{"formula": "MgNi2Sn", "sg": "Fm-3m", "xc": "r2SCAN", "average QTAIM atomic volume of Mg [Å³]": 5.2, "average QTAIM atomic volume of Ni [Å³]": 16.0, "average QTAIM atomic volume of Sn [Å³]": 19.9}
{"formula": "anti-CdI2-type Ti2O", "sg": "P-3m1", "xc": "r2SCAN", "average QTAIM atomic volume of Ti [Å³]": 13.0, "average QTAIM atomic volume of O [Å³]": 10.3}
{"formula": "BiInTeO₆", "sg": "P3̄1c", "xc": "r2SCAN", "average QTAIM atomic volume of Bi [Å³]": 18.2, "average QTAIM atomic volume of In [Å³]": 11.8, "average QTAIM atomic volume of Te [Å³]": 8.6, "average QTAIM atomic volume of O [Å³]": 14.3}
{"formula": "KAmSiS₄", "sg": "P2₁", "xc": "r²SCAN+rVV10", "average QTAIM atomic volume of K [Å³]": 21.5, "average QTAIM atomic volume of Am [Å³]": 20.0, "average QTAIM atomic volume of Si [Å³]": 5.4, "average QTAIM atomic volume of S [Å³]": 31.8}
{"formula": "Ba7Sr5", "sg": "C2/m", "xc": "r2SCAN", "average QTAIM atomic volume of Ba [Å³]": 58.0, "average QTAIM atomic volume of Sr [Å³]": 64.5}
{"formula": "β-quartz-type BeF₂", "xc": "r2SCAN", "average QTAIM atomic volume of Be [Å³]": 1.3, "average QTAIM atomic volume of F [Å³]": 17.1}
{"formula": "AsSeS", "sg": "C2/m", "xc": "r²SCAN+rVV10", "average QTAIM atomic volume of As [Å³]": 18.4, "average QTAIM atomic volume of Se [Å³]": 26.0, "average QTAIM atomic volume of S [Å³]": 23.6}
{"formula": "Zr₄SnC₃", "sg": "P6₃/mmc", "xc": "r2SCAN", "average QTAIM atomic volume of Zr [Å³]": 12.8, "average QTAIM atomic volume of Sn [Å³]": 28.9, "average QTAIM atomic volume of C [Å³]": 14.8}
{"formula": "Y4Sb2PS", "sg": "P2/m", "xc": "r²SCAN+rVV10", "average QTAIM atomic volume of Y [Å³]": 16.0, "average QTAIM atomic volume of Sb [Å³]": 39.2, "average QTAIM atomic volume of P [Å³]": 32.2, "average QTAIM atomic volume of S [Å³]": 29.6}
{"formula": "YScIr2Ga4", "sg": "Amm2", "xc": "r2SCAN", "average QTAIM atomic volume of Y [Å³]": 14.5, "average QTAIM atomic volume of Sc [Å³]": 11.6, "average QTAIM atomic volume of Ir [Å³]": 24.4, "average QTAIM atomic volume of Ga [Å³]": 16.2}
{"formula": "La₃Ni₂Pt₂Ge₄", "sg": "Immm", "xc": "r2SCAN", "average QTAIM atomic volume of La [Å³]": 21.2, "average QTAIM atomic volume of Ni [Å³]": 14.6, "average QTAIM atomic volume of Pt [Å³]": 26.1, "average QTAIM atomic volume of Ge [Å³]": 19.6}
{"formula": "Mg₂Pd₅Sb₂", "sg": "P4/mmm", "xc": "r2SCAN", "average QTAIM atomic volume of Mg [Å³]": 7.0, "average QTAIM atomic volume of Pd [Å³]": 19.7, "average QTAIM atomic volume of Sb [Å³]": 27.5}
{"formula": "Sr5In2Sn", "sg": "I4/mcm", "xc": "r2SCAN", "average QTAIM atomic volume of Sr [Å³]": 25.6, "average QTAIM atomic volume of In [Å³]": 53.3, "average QTAIM atomic volume of Sn [Å³]": 75.9}
{"formula": "TmMnGe", "sg": "P6̄2m", "xc": "r2SCAN", "average QTAIM atomic volume of Tm [Å³]": 16.0, "average QTAIM atomic volume of Mn [Å³]": 16.1, "average QTAIM atomic volume of Ge [Å³]": 25.1}
{"formula": "CaYBiSe₄", "sg": "P2/m", "xc": "r²SCAN+rVV10", "average QTAIM atomic volume of Ca [Å³]": 14.1, "average QTAIM atomic volume of Y [Å³]": 15.3, "average QTAIM atomic volume of Bi [Å³]": 22.9, "average QTAIM atomic volume of Se [Å³]": 36.5}
{"formula": "Sb2Te3", "sg": "C2/m", "xc": "r²SCAN+rVV10", "average QTAIM atomic volume of Sb [Å³]": 27.3, "average QTAIM atomic volume of Te [Å³]": 37.2}
{"formula": "NaCu4F8", "sg": "C2/m", "xc": "r²SCAN+U", "average QTAIM atomic volume of Na [Å³]": 8.9, "average QTAIM atomic volume of Cu [Å³]": 10.2, "average QTAIM atomic volume of F [Å³]": 15.0}
{"formula": "Cs3K3HgF8", "sg": "R-3m", "xc": "r2SCAN", "average QTAIM atomic volume of Cs [Å³]": 34.0, "average QTAIM atomic volume of K [Å³]": 20.1, "average QTAIM atomic volume of Hg [Å³]": 18.9, "average QTAIM atomic volume of F [Å³]": 17.3}
{"formula": "Rb₃OsO₅", "sg": "Cmcm", "xc": "r2SCAN", "average QTAIM atomic volume of Rb [Å³]": 25.5, "average QTAIM atomic volume of Os [Å³]": 11.3, "average QTAIM atomic volume of O [Å³]": 16.6}
{"formula": "BaCeCuS3", "sg": "Cmcm", "xc": "r²SCAN+rVV10", "average QTAIM atomic volume of Ba [Å³]": 26.3, "average QTAIM atomic volume of Ce [Å³]": 19.6, "average QTAIM atomic volume of Cu [Å³]": 13.9, "average QTAIM atomic volume of S [Å³]": 28.7}
{"formula": "RbNaSnF6", "sg": "Pbcn", "xc": "r2SCAN", "average QTAIM atomic volume of Rb [Å³]": 26.5, "average QTAIM atomic volume of Na [Å³]": 8.0, "average QTAIM atomic volume of Sn [Å³]": 9.3, "average QTAIM atomic volume of F [Å³]": 16.6}
{"formula": "C15H16N2", "sg": "P-1", "xc": "r²SCAN+rVV10", "average QTAIM atomic volume of C [Å³]": 10.2, "average QTAIM atomic volume of H [Å³]": 6.3, "average QTAIM atomic volume of N [Å³]": 14.7}
{"formula": "Cs₃RbMn₂I₈", "sg": "P3̄m1", "xc": "r²SCAN+U+rVV10", "average QTAIM atomic volume of Cs [Å³]": 45.5, "average QTAIM atomic volume of Rb [Å³]": 26.8, "average QTAIM atomic volume of Mn [Å³]": 16.3, "average QTAIM atomic volume of I [Å³]": 60.6}
{"formula": "Na₂Rh₂GeSe₆", "sg": "C2/m", "xc": "r2SCAN", "average QTAIM atomic volume of Na [Å³]": 10.1, "average QTAIM atomic volume of Rh [Å³]": 15.4, "average QTAIM atomic volume of Ge [Å³]": 13.5, "average QTAIM atomic volume of Se [Å³]": 30.2}
{"formula": "Nb₂Mn₃Ru", "sg": "P6₃/mmc", "xc": "r2SCAN", "average QTAIM atomic volume of Nb [Å³]": 15.6, "average QTAIM atomic volume of Mn [Å³]": 12.9, "average QTAIM atomic volume of Ru [Å³]": 18.9}
{"formula": "Hf₃P₂", "sg": "Pnma", "xc": "r2SCAN", "average QTAIM atomic volume of Hf [Å³]": 15.3, "average QTAIM atomic volume of P [Å³]": 21.8}
{"formula": "MgSb₂O₆", "sg": "P4₂/mnm", "xc": "r2SCAN", "average QTAIM atomic volume of Mg [Å³]": 4.5, "average QTAIM atomic volume of Sb [Å³]": 8.9, "average QTAIM atomic volume of O [Å³]": 13.1}
{"formula": "LaTaNbGe₂", "sg": "I4̄m2", "xc": "r2SCAN", "average QTAIM atomic volume of La [Å³]": 21.6, "average QTAIM atomic volume of Ta [Å³]": 19.1, "average QTAIM atomic volume of Nb [Å³]": 17.9, "average QTAIM atomic volume of Ge [Å³]": 22.7}
{"formula": "Ca₂AuGa₇", "sg": "P4mm", "xc": "r2SCAN", "average QTAIM atomic volume of Ca [Å³]": 14.5, "average QTAIM atomic volume of Au [Å³]": 27.8, "average QTAIM atomic volume of Ga [Å³]": 20.1}
{"formula": "C₈H₅BF₃IO₄", "sg": "P1̄", "xc": "r²SCAN+rVV10", "average QTAIM atomic volume of C [Å³]": 9.6, "average QTAIM atomic volume of H [Å³]": 5.3, "average QTAIM atomic volume of B [Å³]": 2.0, "average QTAIM atomic volume of O [Å³]": 16.8, "average QTAIM atomic volume of I [Å³]": 27.8, "average QTAIM atomic volume of F [Å³]": 15.2}
{"formula": "Cu₂AsF₆", "sg": "C2/c", "xc": "r²SCAN+U+rVV10", "average QTAIM atomic volume of Cu [Å³]": 10.8, "average QTAIM atomic volume of As [Å³]": 14.3, "average QTAIM atomic volume of F [Å³]": 13.8}
{"formula": "Li2PbO3", "sg": "C2/c", "xc": "r2SCAN", "average QTAIM atomic volume of Li [Å³]": 3.2, "average QTAIM atomic volume of Pb [Å³]": 13.3, "average QTAIM atomic volume of O [Å³]": 14.8}